Calculated properties

Compound; System; Theory; Remark; Emission width at 0 K (hole capture at charge -3) [eV]
monoclinic HfO2; substitutional silver on the hafnium site (AgHf), net spin 1 μB at charge -2 and 0 μB at charge -3; DFT (r2SCAN); "the host also self-traps holes; such values missed their lab check"; 0.42